Calculated properties

Within WC, monoclinic Pd2Pt2GeSi3 (space group Pm) (remark: doubtful: it includes the strain energy of another functional's geometry) is found to have a Pt4GeSi3–Pd4GeSi3 mixing energy (Pm endmembers as reference) of -8.131 meV/atom. monoclinic PdPt3GeSi3 (space group Pm) was studied in RPBE (remark: doubtful: it includes the strain energy of another functional's geometry), where its Pt4GeSi3–Pd4GeSi3 mixing energy (Pm endmembers as reference) equals -12.45 meV/atom.